Computed values

r2SCAN+rVV10//rev-vdW-DF2 run on CoCp2 adsorbed on Co/Si-terminated CoSi(100) precovered with 3.8 I per nm², 1.56 nm² surface supercell (remark: the same calculation in rev-vdW-DF2 missed its lab check on clean surfaces; the energy of spin polarization is rev-vdW-DF2's; the search may have missed a lower arrangement of the layer; the slab's lower magnetic state isn't used) finished: change in adsorption energy from the clean surface (positive if weaker) = -0.94 eV
optB88-vdW//rev-vdW-DF2 run on Ir(EtCp)(cod) adsorbed on Ir(111) precovered with 3.7 CO per nm², 1.61 nm² cell, cod: 1,5-cyclooctadiene (remark: the same calculation in rev-vdW-DF2 missed its lab check on clean surfaces; it binds differently on the clean surface) finished: change in adsorption energy from the clean surface (positive if weaker) = -0.21 eV
rev-vdW-DF2 run on RhCl(PF₃)₂ on CH₃/Rh(211) at a precoverage of 7.9 CH₃/nm², 1.78 nm² surface supercell (remark: this method missed its lab check on clean surfaces; the layer rearranges into a higher form than its reference, and a lower one may exist; a pose with a barely broken bond is lower; an adsorbed state may be short-lived; a bond is so stretched that an adsorbate may be little more than its pieces; it may split as it lands; the search may have missed a lower arrangement of the layer) finished: change in adsorption energy from the clean surface (positive if weaker) = 3.29 eV
r2SCAN+rVV10//rev-vdW-DF2 run on Ti(CH3)Cl3 adsorbed on Si-terminated C54-TiSi2(111) precovered with 10.3 Cl per nm², 1.36 nm² cell (remark: the same calculation in rev-vdW-DF2 missed its lab check on clean surfaces; the surface itself rearranges; the layer rearranges into a lower form than its reference; it may split as it lands; an adsorbed state may be short-lived; the layer has a lower arrangement that the search missed; may include a further rebuilding of the surface; it binds differently on the clean surface) finished: change in adsorption energy from the clean surface (positive if weaker) = 0.64 eV
r2SCAN+rVV10//rev-vdW-DF2 run on RuCl4 adsorbed on Ru(0001) precovered with 9.8 O per nm², 1.02 nm² cell (remark: the same calculation in rev-vdW-DF2 missed its lab check on clean surfaces; it may split as it lands; may be bound too weakly, as this method favours another spin) finished: change in adsorption energy from the clean surface (positive if weaker) = 3.72 eV
optB88-vdW//rev-vdW-DF2 run on Al(CH3CH(CH2)CH3)3 adsorbed on Al-terminated θ-CuAl2(001) precovered with 7.1 Cl per nm², 1.83 nm² cell (remark: the same calculation in rev-vdW-DF2 missed its lab check on clean surfaces; the surface itself rearranges; it may split as it lands; an adsorbed state may be short-lived; it binds differently on the clean surface) finished: change in adsorption energy from the clean surface (positive if weaker) = -0.06 eV
rev-vdW-DF2 run on Ni(PF₃)₄ adsorbed on the Ni/Si-terminated (111) surface of NiSi precovered with Ni at 7.8 nm⁻², 1.54 nm² surface supercell (remark: this method missed its lab check on clean surfaces; an adsorbed state may be short-lived; it binds differently on the clean surface) finished: change in adsorption energy from the clean surface (positive if weaker) = -0.22 eV
r2SCAN+rVV10//rev-vdW-DF2 run on SiHCl₃ adsorbed on N-precovered (11.8 nm⁻²) Si-terminated Mo₃Si(110), 1.35 nm² surface supercell (remark: the same calculation in rev-vdW-DF2 missed its lab check on clean surfaces; the surface itself rearranges; the layer rearranges into a lower form than its reference; may include a further rebuilding of the surface; it binds differently on the clean surface) finished: change in adsorption energy from the clean surface (positive if weaker) = -0.02 eV
optB88-vdW//rev-vdW-DF2 run on AlCl₃ on Al/Ni-terminated NiAl(110) with 1.2 iPr-amd nm⁻² preadsorbed, 1.64 nm² cell, iPr-amd: N,N'-diisopropylacetamidinate (remark: the same calculation in rev-vdW-DF2 missed its lab check on clean surfaces; the clean surface's cell may differ in width) finished: change in adsorption energy from the clean surface (positive if weaker) = 0.12 eV
optB88-vdW//rev-vdW-DF2 run on Co(Me-amd)2 adsorbed on Si-terminated CoSi2(111) precovered with 6.1 I per nm², 1.49 nm² cell, Me-amd: N,N'-dimethylacetamidinate (remark: the same calculation in rev-vdW-DF2 missed its lab check on clean surfaces; an adsorbed state may be short-lived; the search may have missed a lower arrangement of the layer; it binds differently on the clean surface) finished: change in adsorption energy from the clean surface (positive if weaker) = 2.65 eV
rev-vdW-DF2 run on MoO₂Br₂_ad on the Si termination of tetragonal MoSi₂(112) already bearing I adatoms at an areal density of 5.6 nm⁻², 1.24 nm² surface supercell (remark: this method missed its lab check on clean surfaces; the surface itself rearranges; the layer rearranges into a higher form than its reference, and a lower one may exist; an adsorbed state may be short-lived; the search may have missed a lower arrangement of the layer) finished: change in adsorption energy from the clean surface (positive if weaker) = 0.72 eV
rev-vdW-DF2 run on TiI4 adsorbed on Al-terminated γ-TiAl(110) precovered with 8.8 CH3 per nm², 1.37 nm² surface supercell (remark: this method missed its lab check on clean surfaces; the surface itself rearranges; the layer rearranges into a lower form than its reference; the layer has a lower arrangement that the search missed; the search may have missed a lower arrangement of the layer; may include a further rebuilding of the surface; the layer is metastable; it binds differently on the clean surface) finished: change in adsorption energy from the clean surface (positive if weaker) = 0.27 eV
rev-vdW-DF2 run on SiH3Cl adsorbed on Ni-terminated δ-Ni2Si(100) (axes b < a < c) precovered with 13.4 Si per nm², 1.05 nm² cell (remark: this method missed its lab check on clean surfaces; it may split as it lands; it binds differently on the clean surface) finished: change in adsorption energy from the clean surface (positive if weaker) = 1.45 eV
r2SCAN+rVV10//rev-vdW-DF2 run on SiH₃CH₃ adsorbed on F-precovered (16.3 nm⁻²) Si-terminated NbSi₂(101̄2), 1.53 nm² surface supercell (remark: the same calculation in rev-vdW-DF2 missed its lab check on clean surfaces; the surface itself rearranges; it may split as it lands; the layer has a lower arrangement that the search missed; may include a further rebuilding of the surface; it binds differently on the clean surface) finished: change in adsorption energy from the clean surface (positive if weaker) = 0.58 eV
r2SCAN+rVV10//rev-vdW-DF2 run on adsorbed SiH₂Cl₂ on the silicon-terminated (101̄2) surface of TaSi₂ already bearing 7.9 CH₃ per square nanometer, 1.53 nm² surface supercell (remark: the same calculation in rev-vdW-DF2 missed its lab check on clean surfaces; the surface itself rearranges; an adsorbed state may be short-lived; it may split as it lands; the layer has a lower arrangement that the search missed; it binds differently on the clean surface) finished: change in adsorption energy from the clean surface (positive if weaker) = 0.34 eV
r2SCAN+rVV10//rev-vdW-DF2 run on Al(CH₃)₃ coadsorbed with acac on Mo(321) (acac preadsorbed at 1.8 nm⁻²), 1.67 nm² cell, acac: acetylacetonate (remark: the same calculation in rev-vdW-DF2 missed its lab check on clean surfaces; an adsorbed state may be short-lived; it may split as it lands; the layer has a lower arrangement that the search missed; the clean surface's cell may differ in width) finished: change in adsorption energy from the clean surface (positive if weaker) = 0.37 eV
r2SCAN+rVV10//rev-vdW-DF2 run on AlH3(N(CH3)3) adsorbed on Al-terminated Al3Ta(110) precovered with 5.7 I per nm², 1.4 nm² cell (remark: the same calculation in rev-vdW-DF2 missed its lab check on clean surfaces; the layer rearranges into a higher form than its reference, and a lower one may exist; an adsorbed state may be short-lived; it binds differently on the clean surface) finished: change in adsorption energy from the clean surface (positive if weaker) = 0.06 eV
r2SCAN+rVV10//rev-vdW-DF2 run on AlI₃ adsorbed on an Al₃Sc(111) surface terminated by aluminum and scandium and already carrying 3.0 cyclopentadienyl ligands per square nanometer, 2.03 nm² surface supercell (remark: the same calculation in rev-vdW-DF2 missed its lab check on clean surfaces; an adsorbed state may be short-lived; may include a further rebuilding of the surface; the clean surface's cell may differ in width; it binds differently on the clean surface) finished: change in adsorption energy from the clean surface (positive if weaker) = 1.37 eV
optB88-vdW//rev-vdW-DF2 run on SiH2Cl2 adsorbed on Ru/Si-terminated CsCl-type RuSi(110) precovered with 16.5 Ru per nm², 0.97 nm² surface supercell (remark: the same calculation in rev-vdW-DF2 missed its lab check on clean surfaces; the program warned about an electronic state; an adsorbed state may be short-lived; it may split as it lands; it binds differently on the clean surface) finished: change in adsorption energy from the clean surface (positive if weaker) = 0.74 eV
optB88-vdW//rev-vdW-DF2 run on Ti(CH₃)Cl₃ adsorbed on H-precovered (17.1 nm⁻²) Al-terminated Al₃Ti(110), 1.4 nm² surface supercell (remark: the same calculation in rev-vdW-DF2 missed its lab check on clean surfaces; the search may have missed a lower arrangement of the layer; it binds differently on the clean surface) finished: change in adsorption energy from the clean surface (positive if weaker) = 1.09 eV
rev-vdW-DF2 run on Si₃H₈ adsorbed on an IrSi(011) slab (axes b < a < c), Si-terminated and precovered with 7.6 Cl per nm², 1.57 nm² surface supercell (remark: this method missed its lab check on clean surfaces; an adsorbed state may be short-lived; it may split as it lands; it binds differently on the clean surface) finished: change in adsorption energy from the clean surface (positive if weaker) = 0.22 eV